NbGeAs (P4/nmm, tetragonal) by r2SCAN → density ρ 7.82 g/cm^3, formation energy with respect to competing phases 22 meV per atom, cohesive energy Ec 4.90 eV/atom, density of states at the Fermi level 0.31 per eV per atom
Li4WO5 (P-1, triclinic) by r2SCAN → density ρ 5.47 g/cm^3, formation energy with respect to competing phases -48 meV per atom, cohesive energy Ec 5.24 eV/atom
orthorhombic thallium bromide by rev-vdW-DF2 → density ρ 7.01 g/cm^3, formation energy with respect to competing phases -168 meV per atom; vs experiment: TlBr (Pm-3m): density = 7.54 g/cm³ (single crystal, 240 K)
La3BiN (Pm-3m, cubic) by r2SCAN → density ρ 7.93 g/cm^3, formation energy with respect to competing phases 55 meV per atom, cohesive energy Ec 4.91 eV/atom, density of states at the Fermi level 0.80 per eV per atom
NaCdAs (Pnma, orthorhombic) by r2SCAN → density ρ 5.14 g/cm^3, formation energy with respect to competing phases -99 meV per atom, cohesive energy Ec 2.18 eV/atom
KNaAs2H4 (C2/c, monoclinic) by r²SCAN+rVV10 → density ρ 2.48 g/cm^3, formation energy with respect to competing phases 31 meV per atom, cohesive energy Ec 2.44 eV/atom
La2CeO5 (R-3m, rhombohedral) by r2SCAN → density ρ 6.76 g/cm^3, formation energy with respect to competing phases 10 meV per atom, cohesive energy Ec 6.94 eV/atom
Cs2LiAlCl6 (Fm-3m, cubic) by r²SCAN+rVV10 → density ρ 3.41 g/cm^3, formation energy with respect to competing phases 29 meV per atom, cohesive energy Ec 3.65 eV/atom
FePtP4 (P21/c, monoclinic) by r2SCAN → density ρ 7.05 g/cm^3, formation energy with respect to competing phases 107 meV per atom, cohesive energy Ec 4.49 eV/atom, density of states at the Fermi level 0.23 per eV per atom
CaSeBr (P21/c, monoclinic) by vdW-DF-cx → density ρ 4.40 g/cm^3, formation energy with respect to competing phases 41 meV per atom
V3Si2 (P4/mbm, tetragonal) by PBEsol → density ρ 5.42 g/cm^3, density of states at the Fermi level 0.98 per eV per atom
SrCu2GeSb (P4/nmm, tetragonal) by PBEsol → density ρ 6.89 g/cm^3, density of states at the Fermi level 0.31 per eV per atom
GeSiO4 (I-4, tetragonal) by r2SCAN → density ρ 2.99 g/cm^3, formation energy with respect to competing phases 50 meV per atom, cohesive energy Ec 5.69 eV/atom
RbPdP (P4/nmm, tetragonal) by vdW-DF3-opt2 → density ρ 4.10 g/cm^3, formation energy with respect to competing phases 96 meV per atom, density of states at the Fermi level 0.79 per eV per atom
ZrFeSi (Pnma) by r2SCAN → density ρ 6.29 g/cm^3, formation energy with respect to competing phases -41 meV per atom, cohesive energy Ec 5.71 eV/atom, density of states at the Fermi level 0.25 per eV per atom
Cs3Sn2F7 (Fmm2, orthorhombic) by r2SCAN → density ρ 4.40 g/cm^3, cohesive energy Ec 3.92 eV/atom